Calculated properties

compound  space group  theory  mean atomic volume [Å³ per atom]
La2YSi2  P4/mbm, no. 127  r2SCAN meta-GGA  27.6
K2AcNpS4  P2/m  r²SCAN+rVV10  28.9
KBaUBr6  P-31c, no. 163  r²SCAN+U  41.8
Ta4Nb2C5  C2/m, no. 12  r2SCAN meta-GGA  12.0
BaPtCuBi2  P2_1/m, no. 11  r²SCAN+rVV10  25.6
YInMo2O8  P-3m1  r²SCAN+U  19.2
RbPbSbBr6  P312  r²SCAN+rVV10  38.8
Ir2AgZn9  P4/mmm  r2SCAN meta-GGA  14.0
KNiAl2(PO4)3·2H2O  C2/c, no. 15  r²SCAN+U  10.9
Sr2MgRh4As3  P-4m2, no. 115  r2SCAN meta-GGA  18.7
Heusler ScNi2Al  -  r2SCAN meta-GGA  13.6
Ra2HfSe2S2  I4/mmm  r²SCAN+rVV10  29.7
Sr2Cu2Sn  C2/c, no. 15  r2SCAN meta-GGA  24.9
Pt3GaB  P2_1/m, no. 11  r2SCAN meta-GGA  14.1
Na3PbIn3I8  R-3m, no. 166  r²SCAN+rVV10  39.0
Ca2MnIr4P3  P-4m2, no. 115  r2SCAN meta-GGA  16.2
NbNiRuCu  Pmmm, no. 47  r2SCAN meta-GGA  13.2
Cs2PbSn2Se4  C2/m, no. 12  r²SCAN+rVV10  33.9
CrNiRu  P21/m  r2SCAN meta-GGA  12.2
La8MgCu2  C2/m  r2SCAN meta-GGA  31.4
KBaLaBr6  P-31c, no. 163  r²SCAN+rVV10  40.0
Rb3BaPu2O9  Cm, no. 8  r²SCAN+U  17.8
Sn2OClF  Cmme, no. 67  r2SCAN meta-GGA  19.5
La5Ag4  C2/m  r2SCAN meta-GGA  30.3